Computed values

Crystal & System & Theory & Remark & Area-normalised count of contacts from film oxygen to electrode titanium [per nm²] & Closest O(film)···Ti(electrode) contact [Å] & Mean interfacial bond length between film O and electrode Ti [Å] & Area-normalised count of contacts from film silicon to electrode titanium [per nm²] & Closest Si(film)···Ti(electrode) contact [Å] & Mean interfacial bond length between film Si and electrode Ti [Å] \\
\hline
shorted FeCAP made of (001)-oriented Pca21 Hf0.5Zr0.5O2 and (111)-oriented, titanium-terminated TiN electrodes & 8 cation planes thick, ordered alloy, rock-salt TiN strained to fit the film, single domain, polarization counted from cubic fluorite, with Si in place of all the outermost cations at its top interface, polarized away from the top interface, at the interface that the polarization points away from & r²SCAN+rVV10 & not checked against measurements; an interface reacted; the film became distorted at an interface; the film reconstructed here & 22.7 & 1.99 & 2.17 & 10.1 & 2.43 & 2.84 \\